Within rev-vdW-DF2, P in place of one Ti atom 4.2 Å below the TiN(100) surface (remark: this method missed its lab check on pure metals) is found to have a reaction energy of P-for-Ti substitution by PH3 gas, with 3/2 H2(g) and solid Ti as by-products of 5.68 eV.
a single Pt-for-Al substitution in the terminating Al plane of NiAl(100) was studied in RPBE on rescaled rev-vdW-DF2 geometries (remark: the same calculation in rev-vdW-DF2 missed its lab check on pure metals; the clean slab may be magnetic), where its Pt-for-Al substitution energy vs. solid platinum and aluminum equals -0.94 eV.
the Si/Ti-terminated (131) surface of C54-structured TiSi2 containing one Ta-on-Si point defect at a depth of 4.6 Å (axes a < b < c) was studied in r²SCAN+rVV10 on rescaled rev-vdW-DF2 geometries (remark: the same calculation in rev-vdW-DF2 missed its lab check on pure metals), where its Ta-for-Si substitution energy vs. solid tantalum and silicon equals 1.58 eV.
substitutional Sc at the Rh site 0.2 Å below the Al/Rh-terminated RhAl(110) surface was studied in rev-vdW-DF2 (remark: this method missed its lab check on pure metals), where its Sc-for-Rh substitution energy vs. solid scandium and rhodium equals 0.77 eV and its energy change on moving the impurity to this site from an equivalent site 4.3 Å below the surface equals -1.50 eV.